Computed values

Formula & Space group & Method & Formation enthalpy [eV atom⁻¹] \\
\hline
CuSi5P2 & P-4m2 & DFT (r2SCAN) & -0.1 \\
strontium metaniobate (SrNb$_2$O$_6$) & Pbcn & r²SCAN+rVV10 & -3.2 \\
Lu$_6$B$_4$O$_{22}$C$_4$ & P2$_1$/c & DFT (r2SCAN) & -2.8 \\
Nb$_2$S$_2$IBr & Imm2 & r²SCAN+rVV10 & -1.1 \\
Ta$_2$LaO$_5$N & P4/mmm & DFT (r2SCAN) & -3.0 \\
Pb$_2$SBr$_2$ & P-3m1 & r²SCAN+rVV10 & -0.9 \\
Al$_4$ZnNi$_2$Ti & I4/mmm & DFT (r2SCAN) & -0.5 \\
TaSeS$_2$ & P2$_1$/m & vdW-DF3-opt2 & -0.8 \\
NaLi$_2$N$_9$ & R-3c & DFT (r2SCAN) & -0.1 \\
Li2AgAs & Cmcm & r²SCAN+rVV10 & -0.5 \\
Li2BeO2 & P-3m1 & DFT (r2SCAN) & -2.0 \\
sodium scandium tetrafluoride (NaScF$_4$) & P4/nbm & DFT (r2SCAN) & -3.8 \\
TiZnCu$_2$S$_4$ & I-4 & r²SCAN+rVV10 & -0.9 \\
HfLiF$_5$ & C2/c & DFT (r2SCAN) & -3.8 \\
metaarsenous acid (HAsO$_2$) & P2$_1$ & r²SCAN+D4 & -1.2 \\
nickel digermanide (NiGe$_2$) & Cmce & DFT (r2SCAN) & -0.1 \\